When BiVN$_2$F$_2$ (Cmmm) (sheared by +2.25% between the [001] and [100] axes) is calculated with LDA, the magnetization M is 0.16 μB/atom. When CrTiCN (P4/mmm) is calculated with HSE06, the magnetization M is 0.64 μB/atom. We ran PBE+U on NaTi$_6$Mn$_2$O$_{13}$ (R$\bar{3}$) and found that its magnetization M is 0.59 μB/atom. When FeCoPtRh (Pmmm) is calculated with PBEsol, the magnetization M is 1.31 μB/atom.